According to r2SCAN meta-GGA, CaCu3MnRu3O12 (R-3, #148) has a formation enthalpy of -1.4 eV atom⁻¹.
According to r2SCAN meta-GGA, a Co interstitial defect in scandium rhodium phosphide (Sc2Rh6P) (Fm-3m, #225) has an E_b of one added Co atom of -2.91 eV, a partial atomic volume of a single added Co atom of 14.6 Å3 and a change in the cell's net magnetic moment due to a single cobalt interstitial of 1.86 Bohr magnetons.
According to r2SCAN meta-GGA, Sc2SiS (R-3m, #166) has a density ρ of 3.24 g/cc, a decomposition energy (negative if stable) of 81 meV atom⁻¹, an energy of cohesion of 5.34 eV atom⁻¹ and a N(E_F) of 0.24 per eV per atom.
According to r2SCAN meta-GGA, the (031) surface of Lu7Ni2Te2 (Imm2) has a surface formation energy of 1.0 J/m^2.
According to r2SCAN meta-GGA, intermetallic La4PtCu3 (Pmm2, #25) has a mean atomic volume of 25 Å³/atom.
According to r2SCAN+U, ZnFe2V3O11 (P-1) has a maximum magnetic moment on an individual atom of 3.86 Bohr magnetons, a magnetisation μ_0M of 0.00 T and an energy of the lowest non-ferromagnetic order relative to the ferromagnetic state of -6 meV per magnetic atom.
At the r2SCAN meta-GGA level, indium gallium nitride (In3GaN4) (Cm, #8) shows a bulk modulus K of 150 GPa.
According to r2SCAN meta-GGA, Cu2InAlSe2S2 (P1, #1) (remark: no self-trapped carrier was found) has a STH binding energy of 0.00 eV.
According to r2SCAN meta-GGA, the (221) face of intermetallic Al31Bi (Pm-3m, #221) has a surface formation energy of 0.9 J/m^2.
According to r2SCAN, without spin-orbit coupling, over all directions, magnesium cadmium sulfide (MgCd3S4) (P-43m, #215) has an effective mass of electrons of 0.21 m₀.
According to r2SCAN+U, a neutral vacant Mo site in double perovskite Ba2MnMoO6 (Mo-rich) has a formation energy E_f of 5.9 eV.
At the r2SCAN+rVV10 level, scandium indium oxide (Sc6In3O2) (I4/mmm, #139) shows a net magnetization of 0.0 μB per atom.